DFT results

an isolated pair of neutral H and Ar atoms, lowest electronic state found, relative to the separate atoms | scalar-relativistic ωB97M-V (remark: not checked against measurements) | interaction energy (1.2 Å apart) 3.715 eV | interaction energy (1.3 Å apart) 2.831 eV | interaction energy (1.4 Å apart) 2.174 eV | interaction energy (1.5 Å apart) 1.676 eV | interaction energy (1.6 Å apart) 1.294 eV | interaction energy (1.8 Å apart) 0.773 eV
gaseous (CH2SiCl2)2⁺, doublet, cation of: 1,1,3,3-tetrachloro-1,3-disilacyclobutane | ωB97X-D3(BJ) | lowest Hirshfeld spin population on one CH2 group 0.00 | highest Hirshfeld spin population on one CH2 group 0.57
gas-phase dissociative electron attachment e⁻ + ZnMe2(NCMe) → ZnMe(NCMe) + CH3⁻, NCMe: acetonitrile | r2SCAN-D4//ωB97X-D3(BJ) (remark: not checked against measurements) | thermochemical threshold energy at 0 K 2.89 eV
wet-chemical scission of the organosilicate low-k model compound Si(CH<sub>3</sub>)<sub>3</sub>–OSiH<sub>3</sub> at its Si–O bond by HF combined with HCl in aqueous medium, 3 further explicit waters, etchant at 1 mol/L, its parts already together, direct path with no adduct | r2SCAN-D4/SMD//B3LYP-D4 (remark: this method missed its lab check) | Gibbs energy barrier at 25 °C (largest rise from the reactants or any minimum reached first) 86.6 kJ/mol | log10 of the Eyring rate per bond in s⁻¹ (25 °C, 1 mol/L of preassociated etchant) -2.4
SiBr<sub>3</sub>* → SiBr<sub>2</sub>* + Br* on the Si-terminated NbSi<sub>2</sub>(10-12) surface | optB88-vdW//rev-vdW-DF2 (remark: not checked against measurements) | reaction energy (each species adsorbed separately) -0.35 eV
tetragonal (P42/nmc) Hf0.5Zr0.5O2 with Al on 12.5% of the cation sites and Ta on 12.5% of the cation sites, stress-free, one quasi-random Hf12Zr12Al4Ta4O64 cell | HSE06 (remark: the same calculation in r2SCAN+rVV10 missed its lab check; the tetragonal cell is distorted, and is tetragonal only on average) | mean static permittivity (at fixed strain) 23.5 | lowest principal static permittivity (at fixed strain) 16.4 | middle principal static permittivity (at fixed strain) 22.9 | highest principal static permittivity (at fixed strain) 31.3
SiI2CH3 adsorbed on Si-terminated Mo3Si(110) | RPBE//rev-vdW-DF2 (remark: the same calculation in rev-vdW-DF2 missed its lab check) | formation energy (against CH4(g), SiH4(g), HI(g) and H2(g)) -1.81 eV
Ta(HCl)NCl<sub>2</sub>/ε-TaN(10-11) (N-terminated surface) | rev-vdW-DF2 (remark: some starts fell apart, so it may be short-lived) | shortest bond from adsorbate Ta to surface N 2.02 Å | shortest bond from adsorbate Ta to surface Ta 2.73 Å | shortest bond from adsorbate Cl to surface Ta 2.50 Å | shortest bond from adsorbate N to surface Ta 2.05 Å | longest Ta-Cl bond length within the adsorbate 3.09 Å | Cl-H bond length within the adsorbate 1.30 Å
electron-induced loss of a singly charged chlorine cation from gas-phase MoCl<sub>6</sub> leaving neutral MoCl<sub>5</sub> and 2 free electrons | B2GP-PLYP-D3(BJ)//ωB97X-D3(BJ) (remark: not checked against measurements) | thermochemical threshold energy at 0 K 14.49 eV
bare Mo(110), Si atom (in SiH; bonded to H, and to 4 Mo of the surface) of the adsorbed product of the step SiH2* → SiH* + H* (earlier: SiH4 dissociates at its bond to H, then the fragment gives H to the face), coverage 0.89 per nm² | r2SCAN ΔSCF on r2SCAN+rVV10 geometries (remark: its lab check passed, but had no case like this; the product may have lower forms) | core-level Si 2p3/2 binding energy (from the Fermi level, calibrated to one measured line) 98.56 eV
an isolated pair of neutral Mg and Ar atoms, lowest electronic state found, the interaction energy over the bare nuclei's repulsion | scalar-relativistic r2SCAN (remark: not checked against measurements) | screening function (1.5 Å apart) 0.00536 | screening function (1.6 Å apart) 0.00398 | screening function (1.8 Å apart) 0.00226 | screening function (2 Å apart) 0.00138 | screening function (2.2 Å apart) 0.000898 | screening function (2.4 Å apart) 0.000616
H–Ge(100)(2×1) with one Ge–H bond per dimer atom, band of the rock of CH3 bonded to C (mixed with the skeletal bend at N bonded to two C and Hf; skeletal bend at Hf bonded to Ge and three N; the 4th highest in wavenumber of 4 such; 2 modes per cell) at the reacting site after the step Ge-H* + Hf(NEtMe)4 → Ge-Hf(NEtMe)3* + HNEtMe, 1.3 nm² cell | r2SCAN+rVV10 (remark: the product may have lower forms) | share of the named motion in the band 39 %
bare hexagonal La2O3(0001), reaction La* + Al(CH3)3(g) → [1 Al in La's place]* + La(CH3)3(g) at a top La atom (originally bonded to 6 O), 1.20 nm² cell | rev-vdW-DF2//r2SCAN+rVV10 (remark: not checked against measurements) | reaction energy of the conversion 3.97 eV
gaseous Cu(OMe)2⁻, singlet, anion of: dimethoxocopper | ωB97X-D3(BJ) | Hirshfeld charge on the Cu atom 0.22 e | Hirshfeld charge on each methoxo ligand -0.61 e
Ga/Ta co-doped tetragonal ZrO<sub>2</sub> (P42/nmc) with 3.12% Ga and 3.12% Ta on the cation sites, stress-free, one quasi-random Zr30GaTaO64 cell | HSE06 (remark: not checked against measurements) | mean optical permittivity 4.71
(101) facet of SiO<sub>2</sub> in the α-cristobalite phase capped with 4.9 F per nm², Al atom (bonded to 3 Cl, and to F of the surface) of intact adsorbed AlCl3, coverage 0.61 per nm² | PBEsol ΔSCF on r2SCAN+rVV10 geometries (remark: not checked against measurements) | core-level Al 2p3/2 binding-energy shift (relative to Al bonded to 3 Cl in gaseous AlCl3) -1.15 eV
the reaction BBB* → B2* + B* on Al/Rh-terminated RhAl(110) | harmonic transition-state theory on r2SCAN+rVV10//rev-vdW-DF2 (remark: the same calculation in rev-vdW-DF2 missed its lab check on barriers; the barrier may be too low, as DFT didn't follow the whole path) | log10 of the forward rate constant in s⁻¹ (200 °C) 0.5 | log10 of the forward rate constant in s⁻¹ (300 °C) 2.6 | log10 of the forward rate constant in s⁻¹ (400 °C) 4.2 | log10 of the backward rate constant in s⁻¹ (300 °C, per site at unit coverages) 6.8
lone copper atom on a free-standing one-layer 1H-WS<sub>2</sub> membrane with a small pore of two neighbouring missing S columns | r2SCAN+rVV10 (remark: this method missed its lab check; a lower state that displaces an atom of the sheet isn't counted) | binding energy (at its deepest site, against the free atom, positive if bound) 3.41 eV | energy relative to bulk Cu (at its deepest site) 0.73 eV | energy relative to an adatom on the pristine sheet (at its deepest site) -1.96 eV
bare Si(100), with buckled dimers (p(2×2)), band of the umbrella of CH3 bonded to Si (3 modes per cell) at the reacting site after the step SiMe3Cl → SiMe3* + Cl*, 1.2 nm² cell | r2SCAN+rVV10 (remark: the product may have lower forms) | harmonic wavenumber (intensity-weighted mean) 1250 cm-1 | harmonic wavenumber with D in place of H 988 cm-1
polar Pca2₁ phase of Hf<sub>0.5</sub>Zr<sub>0.5</sub>O<sub>2</sub> with 9.38 cat.% Ce, stress-free, one quasi-random Zr15Hf14Ce3O64 cell, lowest unconstrained path found for polarization reversal in 32 formula units | PBEsol (remark: not checked against measurements; may be too low; the saddle is unconfirmed) | switching barrier 36.5 meV per formula unit
Cu<sub>2</sub>O (cuprous oxide) [Pn-3m], complex of an oxygen vacancy and oxygen-site chlorine (VO–ClO), charge -1, atom: Cu with 1 Cl at 2.15 Å and 5 Cu at 2.34 to 2.65 Å, part of the defect | HSE06 ΔSCF on r2SCAN geometries (remark: such values missed their lab check, which had only other elements) | core-level Cu 2p binding-energy shift (relative to the perfect crystal) -0.31 eV
dual cation-doped m-ZrO<sub>2</sub> (P21/c) with Gd on 6.25% and Sc on 6.25% of cation sites and charge-compensating vacancies on 3.12% of O sites, stress-free, one quasi-random Zr28Gd2Sc2O62 cell | r2SCAN+rVV10 (remark: not checked against measurements) | mean optical permittivity 4.75
bare Pt(111), ordered monolayer of the thiol C12H26S (R-SH → RS* + ½ H2, R = dodecyl), 4.28 molecules per nm², 2 per cell | BEEF-vdW on rev-vdW-DF2 geometries (remark: not checked against measurements) | reaction energy per molecule (from the uncoated surface and the gas, negative if favourable) -1.85 eV | work function of the uncoated surface 5.92 eV
bare Cu(111), reaction HfCp(NMe2)3 → C11H22HfN3* + H* (by C-H scission; HfCp(NMe2)3 = (cyclopentadienyl)tris(dimethylamido)hafnium) at a full inhibitor layer of hexanethiol (bound by HexSH → C6H13S* + ½ H2; 6.1 per nm²), less one molecule per cell,, 1.48 nm² cell | optB88-vdW//r2SCAN+rVV10 (remark: not checked against measurements; a lower path may exist; a surface atom is drawn up, over an unknown barrier; from a constrained structure, not a true saddle) | transition-state energy (relative to the separated reactants) 2.73 eV | activation barrier (from the adsorbed state) 3.56 eV | shift of the transition-state energy by the inhibitor (inhibited less uninhibited surface, each at its best site) 3.26 eV
F at the (10-11)[1-210] symmetric tilt grain boundary in hcp Ru, substituting for Ru, 2.53 solute atoms per nm² | r2SCAN + Landauer transport (remark: this method missed its lab check on pure metals' clean boundaries) | specific resistance added to the clean boundary's 0.362 fΩ m² | specific resistance 0.646 fΩ m² | mean electron reflection probability 51.2 % | Landauer conductance per area 0.7929 ×10¹⁵ S/m²
TaF<sub>5</sub> precursor or reactant on a fluorinated monoclinic HfO<sub>2</sub>(-111) surface with 18.3 fluorine atoms per nm², coverage 0.76 per nm², intact | r2SCAN+rVV10 (remark: the surface is metastable, as it has a lower form; a bond of the surface opens) | shortest bond from adsorbate F to surface Hf 2.14 Å | shortest bond from adsorbate Ta to surface F 1.98 Å | largest change in Ta-F bond length on adsorption 0.192 Å
Cl–Cs pair (neutral atoms, isolated), lowest electronic state found, head-on collision, by centre-of-mass energy | scalar-relativistic r2SCAN (remark: not checked against measurements) | distance of closest approach (at 1 eV) 2.024 Å | distance of closest approach (at 3 eV) 1.937 Å | distance of closest approach (at 10 eV) 1.743 Å | distance of closest approach (at 30 eV) 1.475 Å | distance of closest approach (at 100 eV) 1.157 Å | distance of closest approach (at 300 eV) 0.859 Å
N_O in amorphous Ga-Zn oxide (Ga:Zn = 1:1), charge +1, as N bonded to an O, with O bonded to Ga at 1.92 Å, Zn at 2.12 Å, and N bonded to Ga at 1.92 Å, Ga at 1.94 Å, Zn at 1.99 Å | r2SCAN (remark: a learned potential made the glass; the holes would rather be in the valence band) | O-N bond length 1.545 Å | highest harmonic wavenumber of the defect's atoms, with the host held 786 cm-1 | Bader charge of that O -0.84 e | Bader charge of that N -0.96 e
W (tungsten) [Pm-3n], fluorine interstitial (F<sub>i</sub>), most stable site, F next to 5 W, F taken from HF with release of H2 | r2SCAN+rVV10 on rescaled r2SCAN geometries (remark: not checked against measurements) | solution energy (without zero-point energy) 4.75 eV | solution energy (with zero-point energy from r2SCAN) 4.71 eV
bixbyite indium oxide [Ia-3], indium-site zinc (ZnIn), on the 24d site with 6 O neighbours at a mean 2.19 Å, in the growth that favours it most, with chemical potentials relative to the elements of -2.18 eV for Zn and -2.98 eV for In | r2SCAN with HSE06 band edges (remark: not checked against measurements) | formation energy with Fermi level at valence band top (charge +2) 0.52 eV | formation energy with Fermi level at valence band top (charge +1) 1.10 eV | formation energy with Fermi level at valence band top (charge 0) 1.98 eV | formation energy with Fermi level at valence band top (charge -1) 3.26 eV | formation energy with Fermi level in mid gap 1.95 eV
O-deficient orthorhombic Pca2_1 Hf<sub>0.75</sub>Zr<sub>0.25</sub>O<sub>2</sub> with uncompensated vacancies on 3.12% of the O sites, stress-free, one quasi-random Hf24Zr8O62 cell, uniform polarization reversal with oxygen crossing the cation planes, through Pbcm | r2SCAN+rVV10 (remark: this method missed its lab check; real films switch at far lower fields) | intrinsic coercive field from the path's steepest slope (forward) 15.2 MV/cm | intrinsic coercive field from the path's steepest slope (backward) 15.1 MV/cm
a free-standing (100) film of 8 cation layers cut from anatase (I41/amd) TiO2, in-plane lattice relaxed, with areas as cut, bare | r2SCAN+rVV10 (remark: this method missed its lab check) | change from the bulk in the spacing between cation layers 1 and 2 (counted from the surface, mean of both faces) -13.5 % | change from the bulk in the spacing between cation layers 2 and 3 (counted from the surface, mean of both faces) 11.9 % | change from the bulk in the spacing between cation layers 3 and 4 (counted from the surface, mean of both faces) -7.3 % | change from the bulk in the spacing between cation layers 4 and 5 (counted from the surface, mean of both faces) 7.8 %